Calculated properties

* In<sub>3</sub>AsSb<sub>2</sub> in P3m1: BLYP+D3 volume 34.7 Å³ per atom
* ScInAlN3 in C2/m: PET-OMAD-S (machine-learned potential) transverse speed of sound in a polycrystal 4.512 km/s, elastic Debye temperature 675.8 K
* NaLaHf<sub>2</sub>O<sub>6</sub> in P4/mmm: DFT (PBEsol) (remark: doubtful) formation energy -3.26 eV per atom
* Hf3C2 in P63/mmc: PET-MAD-S 1.6 (machine-learned potential) volume 15.3 Å³ per atom
* GaScBN<sub>3</sub> in P3m1: DFT (PBE) volume 10.8 Å³ per atom
* Pb<sub>2</sub>GaNbO<sub>6</sub> in P4/mmm: MACE-MPA-0 (machine-learned potential) formation energy -1.95 eV per atom
* MgCrSi in C2: DFT (PBE) density of states within about 0.2 eV of the Fermi level 0.558 states/eV per atom, spin polarisation near the Fermi level -29.48 %, largest spin moment on one atom 0.725 μB
* Li<sub>8</sub>SnO<sub>6</sub> in P6<sub>3</sub>cm: DFT (PBE) (remark: doubtful: it includes the strain energy of another functional's geometry) formation energy -1.76 eV per atom
* Ba6SiN2Te in P-6m2: MACE-MPA-0 (machine-learned potential) (remark: without LO-TO splitting) highest zone-center phonon frequency 342 cm⁻¹
* ordered Hf<sub>0.25</sub>Zr<sub>0.75</sub>O<sub>2</sub> in P-4m2: DFT (r2SCAN) hole mass (harmonic mean over directions) 1.179 m_e
* WSSe, free-standing 2D crystal: DFT (PBEsol) lattice constant a 3.207 Å, mean distance to the nearest neighbour 2.443 Å, height between the outermost atoms 3.243 Å, shortest distance from W to its first shell of neighbours 2.405 Å, longest distance from W to its first shell of neighbours 2.519 Å
* AlGaAsP in Pmm2, (010) plane strained biaxially by +2.4%: DFT (r2SCAN) lattice constant a 4.030 Å, lattice constant b 3.890 Å, lattice constant c 11.40 Å, density 3.763 g/cm³, mean distance to the nearest neighbour 2.422 Å, shortest distance from As to its first shell of neighbours 2.455 Å